Computed values

| formula | symmetry | case | method | remark | result |
|---|---|---|---|---|---|
| (-111)-oriented monoclinic HfO2 after surface hydroxylation (2.3 × 10¹⁴ terminal and 2.3 × 10¹⁴ bridging OH groups/cm²) | - | C atom (bonded to 2 H and 2 C; one of 2 alike) of intact adsorbed trimethyl(pyrrolidino)silane, 0.76 nm⁻² coverage | r2SCAN ΔSCF on r2SCAN+rVV10 geometries | not checked against measurements | core-level C 1s binding-energy shift (relative to C bonded to 2 H and 2 C in gaseous SiMe3(NC4H8)) -0.38 eV; initial-state part of the C 1s shift (relative to C bonded to 2 H and 2 C in gaseous SiMe3(NC4H8)) 0.70 eV; final-state (screening) part of the C 1s shift (relative to C bonded to 2 H and 2 C in gaseous SiMe3(NC4H8)) -1.08 eV |
| diamond cubic elemental silicon | Fd-3m, cubic | substitutional Al next to substitutional C, charge -1, atom: C with 3 Si at 1.97 Å and 1 Al at 2.09 Å, part of the defect | r2SCAN ΔSCF | such values missed their lab check; one k-point can split like atoms by about 0.3 eV | C 1s core-level shift with respect to C_Si in the 0 charge state -0.90 eV; C 1s BE shift due to initial-state effects, relative to the C-on-Si defect at q = 0 -0.98 eV; final-state contribution to the C 1s core-level shift relative to C on the Si site in charge state 0 0.08 eV |
| amorphous Al2O3 surface with OH at an areal density of 7.2 nm⁻² | - | C atom (bonded to 3 H and N; one of 4 alike) of intact adsorbed SiH2(NMe2)2, 0.90 nm⁻² coverage | PBEsol ΔSCF on r2SCAN+rVV10 geometries | not checked against measurements; one small patch, and a learned potential made the glass; the surface is metastable, as it has a lower form | core-level C 1s binding-energy shift (relative to C bonded to 3 H and N in gaseous SiH2(NMe2)2) -0.23 eV |
| bare Ru(0001) | - | C atom (bonded to 2 H and 2 C; one of 2 alike) of intact adsorbed BuSH, coverage 0.99 per nm² | PBEsol ΔSCF on r2SCAN+rVV10 geometries | not checked against measurements; at best metastable, as a reacted form is lower; the hole is probably overscreened in this small cell | core-level C 1s binding-energy shift (relative to C bonded to 2 H and 2 C in gaseous BuSH, 1.52 and 1.53 Å from its heavy neighbours, after adding the adsorbate-free surface's work function) -0.74 eV |
| amorphous Si3N4 with 4.3 NH2 and 4.3 NH per nm² | - | C atom (bonded to H, O and 2 C) of intact adsorbed AlMe2(OiPr), coverage 0.86 per nm² | HSE06 ΔSCF on r2SCAN+rVV10 geometries | not checked against measurements; one small patch, and a learned potential made the glass; the surface is metastable, as it has a lower form | carbon 1s core-electron binding energy shift (ΔCEBE) relative to C bonded to H, O and 2 C in gaseous (CH3)2AlOCH(CH3)2 -1.73 eV |
| clean (110) surface of RuAl | - | C atom (in CO; bonded to O, and to 2 Ru and Al of the surface) of reacted Mo(CO)6 (split into C5MoO5 (on Al and Ru) and CO (on Al and Ru)), 1.00 nm⁻² coverage | PBEsol ΔSCF on r2SCAN+rVV10 geometries | not checked against measurements; other products may be lower | C 1s core-level shift (work function of the adsorbate-free surface added) with respect to C bound to O and Mo in gaseous molybdenum hexacarbonyl -2.97 eV |
| α-cristobalite SiO2(101) with 4.9 single silanols per nm² | - | C atom (bonded to 3 H and Al) of intact adsorbed AlMeCl2, coverage 0.61 per nm² | PBEsol ΔSCF on r2SCAN+rVV10 geometries | not checked against measurements | core-level C 1s binding-energy shift (relative to C bonded to 3 H and Al in gaseous AlMeCl2) -1.37 eV |
| adsorbate-free Cu (111) facet | - | C atom (in C5H5; bonded to H and 2 C, and to Cu of the surface; one of 4 alike) of the adsorbed product of the step RuCp2 → Ru(C5H5)* + C5H5*, 1.14 nm⁻² coverage | r2SCAN ΔSCF on r2SCAN+rVV10 geometries | not checked against measurements; the product may have lower forms | C 1s XPS chemical shift vs. C bonded to H, 2 C and Ru in RuCp2 vapor with the work function of the adsorbate-free surface added -1.11 eV; initial-state part of the C 1s shift (relative to C bonded to H, 2 C and Ru in gaseous RuCp2, after adding the adsorbate-free surface's work function) 1.28 eV; final-state (screening) part of the C 1s shift (relative to C bonded to H, 2 C and Ru in gaseous RuCp2, after adding the adsorbate-free surface's work function) -2.39 eV |